Within PBEsol on HSE06 geometries, La_Hf–Ta_Hf in monoclinic HfO₂ in P2₁/c (charge +1, spin 1/2, about C1 symmetry, nucleus: Ta with 7 O at 1.89 to 2.23 Å, part of the defect, 3.91 Å from the atom with the most spin) (remark: transition-metal guests' couplings missed their lab check; the PAW potential made test molecules' isotropic parts too large; the isotropic part lacks core polarization) is found to have an isotropic hyperfine interaction parameter for tantalum-181 of -1.02 MHz.